- TlGaSeTe (space group P4mm), at 2 GPa: LDA density of states within about 0.2 eV of the Fermi level 0.449 states/eV per atom, mean Fermi velocity 6.729 10⁵ m/s
- FeSb₂ (space group Pnnm), starting from orthorhombic Pnnm: LDA (remark: doubtful) density of states within about 0.2 eV of the Fermi level 0.595 states/eV per atom
- MoP₂ (space group C2/m): PBEsol density of states within about 0.2 eV of the Fermi level 0.221 states/eV per atom, Drude plasma energy (mean over directions) 2.505 eV, resistivity times mean free path, ρλ (mean over directions) 34.85 10⁻¹⁶ Ω m²
- PtCu4Al2 (space group R3m), -1.6% uniaxial strain along [0001]: PBEsol density of states within about 0.2 eV of the Fermi level 0.329 states/eV per atom, energy relative to the unstrained cell 1.975 meV/atom, uniaxial stress, positive in tension -3.048 GPa
- PbSn (space group R-3m), started as CuPt type: PW91 density of states within about 0.2 eV of the Fermi level 0.532 states/eV per atom
- rock-salt HfC: revPBE density of states within about 0.2 eV of the Fermi level 0.138 states/eV per atom
- PbSiSb₂ (space group R3m): PBE density of states within about 0.2 eV of the Fermi level 0.293 states/eV per atom, mean Fermi velocity 4.513 10⁵ m/s
- Hf₄C₃N (space group Pm-3m): r2SCAN density of states within about 0.2 eV of the Fermi level 0.151 states/eV per atom
- MoReS₂Se₂ (space group P-6m2), +1% axial strain along [1-100] at fixed cross-section: optB88-vdW density of states within about 0.2 eV of the Fermi level 0.415 states/eV per atom
- MoAl (space group Cmmm), on the lattice of TaAl: LDA density of states within about 0.2 eV of the Fermi level 0.899 states/eV per atom, mean Fermi velocity 5.314 10⁵ m/s
- CdCoO2 (space group P-4m2): LDA (remark: not the ground state) density of states within about 0.2 eV of the Fermi level 0.641 states/eV per atom, mean Fermi velocity 1.571 10⁵ m/s, spin polarisation near the Fermi level -81.39 %, shear modulus (Hill average) 11.74 GPa, Young's modulus (Hill average) 34.20 GPa, elastic constant C11 196.8 GPa
- VTaC₂ (space group R-3m), +1% (0001) biaxial strain: optB86b-vdW density of states within about 0.2 eV of the Fermi level 0.444 states/eV per atom, mean Fermi velocity 4.646 10⁵ m/s